First-principles data

formula, system, functional, remark, result
free-standing (001) slab of polar orthorhombic (Pca21) HfO2 with 8 cation layers, "polar along c, both faces bare and identified by their as-cleaved polarity", r2SCAN+rVV10, "not checked against measurements; the film left that phase as it relaxed, and what it became depends on the search", average bond length d_avg of O coordinated to 2 metal atoms at the surface with negative polarization charge 2.03 angstrom; average net Bader charge of O with 2 cation neighbors at the P− surface -1.28 e; average bond length d_avg of O coordinated to 3 metal atoms at the surface with negative polarization charge 2.04 angstrom; average net Bader charge of O with 3 cation neighbors at the P− surface -1.27 e; average bond length d_avg of O coordinated to 4 metal atoms at the surface with negative polarization charge 2.23 angstrom; average net Bader charge of O with 4 cation neighbors at the P− surface -1.36 e
Al-terminated Al3Ta(110) slab carrying adsorbed Al(CH3CH(CH2)CH3)F2, -, rev-vdW-DF2, -, "shortest adsorbate-surface Al-Al bond length 2.78 angstrom; d_min(Al–Ta), adsorbate Al to surface Ta 2.83 angstrom; d_min(F–Al), adsorbate F to surface Al 1.87 angstrom; adsorbate Al–C bond length 1.97 angstrom; internal C-C bond length of the adsorbate 1.53 angstrom; largest Al-F bond length inside the adsorbate 1.87 angstrom"